With LAK ΔSCF on r2SCAN geometries, we obtain for an O atom (of a hydroxyl; neighbours Ga at 1.87 Å (which has 4 O), In at 2.37 Å (6 O); H at 0.970 Å; 0.97 Å from the defect) at interstitial H (charge -1; as a hydroxyl; nearest metals Ga at 2.4 Å, In at 2.7 Å, Ga at 3.0 Å, Ga at 3.3 Å and Ga at 3.4 Å) in amorphous InGaZnO_x (In/Ga/Zn molar ratio 1/4/1) (remark: a learned potential made the glass; metals trap two of the electrons, and in HSE06 such forms are almost never as stable as charge +1; includes a lasting rearrangement of the glass; without the cell's charged background, about 0.2 eV higher per unit of positive charge) a core-electron binding energy shift ΔCEBE of O 1s from the O mean in the defect-free film of 1.39 eV. With HSE06 ΔSCF, we obtain for an O atom (bonded to 3 Zr at 1.99 to 2.64 Å; 1.6 Å from the defect's centre; 3.4 Å into the amorphous ZrO2 from the interface) at an O vacancy (charge +2; 4.2 Å into the amorphous ZrO2 from the interface) in a stack of amorphous ZrO2 film on amorphous Al2O3 (remark: atoms' shifts narrowly missed their lab check; one small model of the interface; includes a wider rearrangement of the stack; atoms move off their sites) a ΔBE (O 1s, same atom, with defect minus without) of 0.13 eV. Calculations on a surface O atom (bonded to 4 La; 0.9 Å below the adsorbate-free surface's top heavy atom) beside reacted HCl (split into Cl (on La) and H (on O)) on clean h-La2O3(0001) surface (at a coverage of 0.83/nm²) with HSE06 ΔSCF on r2SCAN+rVV10 geometries (remark: its lab check passed, but had no case like this; the substrate's O line converged slowly; other products may be lower; a little less sure, as it converged slowly) yield a binding energy offset of the oxygen 1s photoemission peak from the substrate's own peak of -0.11 eV. Calculations on an O atom (bonded to 1 H at 0.97 Å, 2 In at 2.14 to 2.20 Å and 1 Zn at 2.21 Å; bonded to the added H; 0.6 Å into the amorphous InGaZnO4 from the interface) at a Ga vacancy with added H (charge -2; 1.1 Å into the amorphous InGaZnO4 from the interface) in a stack of amorphous SiO2 on amorphous InGaZnO4 (model 2) with HSE06 ΔSCF (remark: atoms' shifts narrowly missed their lab check; one small model of the interface; includes a wider rearrangement of the stack; atoms move off their sites) yield a ΔBE(O 1s) vs. the interior mean of defect-free amorphous InGaZnO4 of 0.91 eV. Calculations on the Mg_Hf-Nb_Hf associate in m-hafnium dioxide (charge -1, atom: O with 1 Nb at 1.87 Å, 1 Hf at 2.08 Å and 1 Mg at 2.27 Å, 1.9 Å from the defect) with r2SCAN ΔSCF (remark: such values missed their lab check) yield an O 1s binding energy shift with respect to the corresponding site in the pristine bulk of -0.08 eV, an O 1s BE shift referenced to the mean over O sites in the pristine host of -0.32 eV, an initial-state term of ΔEB(O 1s) (defective minus perfect crystal, same site) of 0.21 eV and a core-hole screening component of the oxygen 1s XPS chemical shift vs. the same crystallographic site in the defect-free crystal of -0.29 eV. Calculations on an O atom (of a hydroxyl; neighbours In at 2.16 Å (which has 5 O), In at 2.36 Å (6 O); H at 0.976 Å; 0.98 Å from the defect) at interstitial H (charge +1; as a hydroxyl; nearest metals In at 2.6 Å, In at 2.6 Å, In at 3.0 Å, In at 3.4 Å and In at 3.4 Å) in amorphous In-Ga mixed oxide with a molar In-to-Ga ratio of 1:1 with HSE06 ΔSCF on r2SCAN geometries (remark: a learned potential made the glass; without the cell's charged background, about 0.2 eV higher per unit of positive charge) yield a core-electron binding energy shift ΔCEBE of O 1s from the O mean in the defect-free film of 1.18 eV. With HSE06 ΔSCF on r2SCAN+rVV10 geometries, we obtain for an O atom (in C10H26MoN3O; bonded to H and Mo; accepting 2 H bonds from O, donating an H bond to O) of the adsorbed product of the step O-Mo(NtBu)2(NMe2)* + H2O → O-Mo(NtBu)(NHtBu)(NMe2)(OH)* (earlier: Mo(NtBu)2(NMe2)2 binds at O-H and loses NMe2 as HNMe2) on (101) surface of α-cristobalite SiO2 with a single-silanol density of 4.9 nm⁻² (at a coverage of 0.61/nm²) (remark: not checked against measurements; the product may have lower forms) an O 1s binding energy shift relative to O bonded to 2 H in gas-phase H2O of -3.47 eV. Calculations on an O atom (in Cl3MoO; bonded to Mo, and to Ir of the surface) of reacted MoOCl4 (split into Cl3MoO (on Ir and O) and Cl (on Ir)) on 0.25 ML O(fcc)/Ir(111)-(2×2) (at a coverage of 0.98/nm²) with RPBE ΔSCF on r2SCAN+rVV10 geometries (remark: not checked against measurements; other products may be lower) yield an O 1s binding energy shift relative to O bonded to Mo in gas-phase MoOCl4 (work function of the adsorbate-free surface added) of -3.09 eV.